First-principles data

Q: What does GGA-PBEsol give for In₅AsSb₄ (space group I4̄m2)?
A: The bulk modulus K is 45 GPa.

Q: What does OFR2 give for RuIrAu₂ intermetallic (space group I4̄m2)?
A: The average volume per atom is 15 A^3/atom.

Q: What does GGA-PBEsol give for ZrAuCd₂ intermetallic (space group P4/mmm)?
A: The bulk modulus K is 110 GPa.

Task: estimate the HSE result for TaVRu₂ intermetallic (space group P4/mmm).
Answer: formation energy from the elements -0.4 eV atom⁻¹

When unstrained TaSe2 (phase not stated) is measured, the band gap is 0 eV (a metal, no gap).
Q: What does rVV10 give for TaSe2 (space group P-6m2) (-3% biaxial strain in the (0001) plane)?
A: The calculated band gap is 0.0 eV.

Task: estimate the v2-sregTM result for AlBAs2 (space group Pmn21).
Answer: calculated band gap 0.6 eV

Q: What does evGW0@r2SCAN give for B₃As₂Sb (space group P3m1) ((101̄0) in-plane biaxial strain of -2.25%, no out-of-plane cell relaxation)?
A: The calculated minimum direct band gap is 2.397 eV.

Q: What does r2SCAN+D3(BJ) give for the tungsten tin sulfide WSnS₄ (space group P6̄m2)?
A: The formation energy from the elements is -0.5 eV atom⁻¹.

Task: estimate the GGA-PBEsol result for rhombohedral aluminum carbide (space group R3̄m) (biaxial ε_∥ = -0.75%, (112̄0) plane).
Answer: energy difference ΔE with respect to the unstrained lattice 1.556 meV per atom and average in-plane stress (σ_xx + σ_yy)/2 (tensile > 0) -2.743 GPa

Task: estimate the HSE06+D3 result for PtS₂Cl₂ (space group C2/m) (uniaxial strain ε = +0.8% along [010]).
Answer: cell length a 13.83 angstrom, unit-cell parameter b 3.612 angstrom, c-axis lattice parameter 4.298 angstrom, mass per unit volume 5.165 g/cm^3, mean nearest-neighbour (NN) spacing 2.212 angstrom and distance from sulfur to the closest atom in its first coordination shell 2.063 angstrom

Q: What does HSE give for Sc3Sb2S (space group Immm) (on the lattice of Sc3As2S)?
A: The N(E) within ~0.2 eV of E_F is 0.262 states/eV per atom.

Task: estimate the GGA-PBEsol result for RuIr₃ intermetallic (space group Pmmm).
Answer: average volume per atom 14 A^3/atom